First-principles data

We ran PBEsol on HSE06 geometries on a Fe–Ge defect pair (Fe(i)–Ge(Si)) in Si (charge +1, spin 3/2, about Cs symmetry, nucleus: Fe with 9 Si at 2.41 to 2.79 Å and 1 Ge at 2.83 Å, part of the defect and with the most spin) (remark: transition-metal guests' couplings missed their lab check; the orbital term is left out, and may be large) and found that its isotropic hyperfine constant a of iron-57 is -10.9 MHz and its anisotropic ⁵⁷Fe hyperfine coupling constant b (A∥ = a + 2b) is 0.70 MHz.

When tetragonal ZrNi4P2 (P42/mnm, #136) (r2SCAN structure) is calculated with r2SCAN with spin–orbit coupling + Boltzmann transport with a constant relaxation time (remark: the same calculation in r2SCAN missed its lab check on Hall coefficients for a constant mean free path), the weak-field ordinary Hall coefficient at 295 K with the magnetic field along the a axis is 1.16 ×10⁻¹⁰ m³/C, the ordinary weak-field Hall coefficient at 295 K with the field along the c axis (negative for electron-like carriers) is 2.64 ×10⁻¹⁰ m³/C and the directional mean of the ordinary Hall coefficient for ωcτ ≪ 1 at 295 K (RH < 0 for electrons) is 1.65 ×10⁻¹⁰ m³/C.

When an interstitial Ta atom (Ta(i)) in 4H-SiC (net spin 0 μB at charge +3 and 1 μB at charge +2) is calculated with DD-r2SCAN + one-dimensional multiphonon theory with HSE06 coupling (remark: the repulsion is overstated; such values missed their lab check badly, and real capture can be far faster), the hole capture cross-section σp at 300 K via direct multiphonon emission, defect charge q = +2 before capture is 3.7e-23 cm².

We ran HSE06 on a vacancy of O in hexagonal La2O3 (P-3m1) (charge -1, spin 1/2, on the O site with 6 La at a mean 2.73 Å, about C3v symmetry, nucleus: La with 7 O at 2.31 to 2.76 Å, 3.86 Å from the atom with the most spin, mean of 3 alike) (remark: hardly checked against measurements for such a metal; this charge is never the stable one; the defect's images may have set the spin's place; the orbital term is left out, and may be large; the isotropic part lacks core polarization) and found that its ¹³⁹La A-tensor principal component (smallest in magnitude) is 14.3 MHz, its lanthanum-139 principal hyperfine constant A2 (second largest in magnitude) is 14.9 MHz and its principal ¹³⁹La hyperfine coupling of largest magnitude is 15.5 MHz.

When substitutional S on the O site (SO) in monoclinic InGaZnO4 (P2/m, #10) (Ga and Zn ordered in rows, charge +1, spin 1/2, on the O site with 2 Ga and 2 Zn at a mean 2.03 Å, about Cs symmetry, nucleus: O with 1 Ga at 1.87 Å and 2 Zn at 1.99 to 2.00 Å, 2.78 Å from the atom with the most spin, mean of 2 alike) is calculated with r2SCAN on HSE06 geometries (remark: this charge is never the stable one), the ¹⁷O quadrupolar coupling constant CQ is 3.58 MHz and the local spin population from Voronoi analysis is 0.092 electrons.

We ran transition-state theory on r2SCAN+rVV10 on tricarbonyl(cycloheptatriene)molybdenum adsorbed on bare W(110) surface (1.13 nm² cell) (remark: the adsorbed molecule has a nearly broken bond) and found that its Arrhenius Ea for molecular desorption at 250 °C is 6.70 eV, its log₁₀ of the Arrhenius prefactor for desorption of the intact molecule, in s⁻¹, at 250 °C is 21.5, its log10 of the first-order rate constant for molecular desorption in s⁻¹ at 150 °C is -58.3, its log10 of the first-order rate constant for molecular desorption in s⁻¹ at 250 °C is -43.1, its log10 of the first-order rate constant for molecular desorption in s⁻¹ at 350 °C is -32.7 and its log10 of the first-order rate constant for molecular desorption in s⁻¹ at 450 °C is -25.3.

We ran BEEF-vdW on rev-vdW-DF2 geometries on an ordered monolayer of the thiol C4H10S (R-SH → RS* + ½ H2, R = butyl) on bare TiN(100) surface (4.48 molecules per nm², 2 per cell) (remark: not checked against measurements) and found that its average reaction energy per adsorbate (uncoated surface and gas as reference, negative = favourable) is -1.07 eV and its substrate workfunction (WF) before SAM deposition is 3.14 eV.

When Pt on Ti's site in anatase TiO2 (I41/amd) is calculated with HSE06 (remark: spin-orbit coupling matters here, and is left out; less sure for a partly filled d or f shell; a charge may not be stable; the host's gap is unsure), the transition level ε(3+/2+) measured from the VBM is 0.72 eV, the transition level ε(3+/2+) measured down from the CBM is 2.97 eV, the transition level ε(2+/+) measured from the VBM is 1.05 eV, the transition level ε(2+/+) measured down from the CBM is 2.63 eV, the transition level ε(+/0) measured from the VBM is 1.13 eV and the transition level ε(+/0) measured down from the CBM is 2.55 eV.

We ran HISS on substitutional Hg on the Hf site (HgHf) in m-HfO2 (net spin 1 μB at charge -3 and 0 μB at charge -4, in a metastable form at charge -3) (remark: one charge is never the lowest (negative U); it has rearranged away from the named sites; the host also self-traps holes; such barriers missed their lab check, and real ones can be far lower) and found that its Marcus hole-capture barrier, q = -4 is 1.45 eV.

We ran rev-vdW-DF2 on Al(EtCp) adsorbed on Al/Ir-terminated IrAl(110) (remark: this method missed its lab check) and found that its energy of adsorption (negative = exothermic) is -3.55 eV and its reaction energy of formation from solid aluminum, gaseous CH4 and gaseous H2 is 4.30 eV.

When BH2F on B-precovered Mo(110) (23.2 B/nm²) (1.12 nm² cell) is calculated with rev-vdW-DF2 (remark: a bond is so stretched that an adsorbate may be little more than its pieces), the shortest B_ads–B_surf distance is 1.77 angstrom, the shortest H–B bond length between adsorbate and surface is 1.25 angstrom, the intra-adsorbate B–H bond length is 1.20 angstrom and the intra-adsorbate B–F bond length is 1.35 angstrom.

We ran PBEsol ΔSCF on r2SCAN+rVV10 geometries on a C atom (in C4H10Al; bonded to 2 H, C and Al; C-C 1.54 Å, C-Al 1.96 Å) of the adsorbed product of the step O-H* + AlEt3 → O-AlEt2* + C2H6 on (101) surface of α-cristobalite SiO2 with a single-silanol density of 4.9 nm⁻² (coverage 0.61 per nm²) (remark: its lab check passed, but had no case like this; the product may have lower forms) and found that its C 1s XPS peak position on a binding-energy scale zeroed at the adsorbate-free surface's vacuum level and calibrated with one measured line is 288.72 eV.

We ran HSE06 on N2 on Se's site in free-standing monolayer 2H-WSe2 (remark: the same atoms are lower as another defect; a charge is only barely stable; such values missed their lab check) and found that its transition level ε(0/-) measured from the VBM is 2.00 eV, its transition level ε(0/-) measured down from the CBM is 0.08 eV, its (0/-1) charge transition level relative to the vacuum level is -3.47 eV, its transition level ε(-/2-) measured from the VBM is 2.45 eV, its transition level ε(-/2-) measured down from the CBM is -0.38 eV and its (-1/-2) charge transition level relative to the vacuum level is -3.02 eV.

We ran ωB97X-D3(BJ) on gaseous Ga(SiH3)2 (name: bis(silyl)gallium) and found that its centre-to-ligand Ga–Si distance is 2.415 angstrom and its Si–Ga–Si valence angle is 126 degrees.

We ran PBEsol on a single Cu adatom on the Cu_0.75Sn_0.25 surface alloy on Cu(100) (alloyed in the top layer only) (remark: not checked against measurements; the adatom is partly embedded, or the surface buckles under it; the added element's arrangement is assumed) and found that its surface migration energy by the hopping mechanism, easiest direction is 0.557 eV.

We ran RPBE-D3//r2SCAN+rVV10 on HCl adsorbed on bare C(100)-(2×1), symmetric-dimer reconstruction (coverage 0.99 per nm², reacted: split into Cl (on C) and H (on C), 1 Cl-H bond opened) (remark: the same calculation in r2SCAN+rVV10 missed its lab check; other products may be lower) and found that its ΔE_ads, reactive, from the gas phase (exothermic < 0) is -2.43 eV.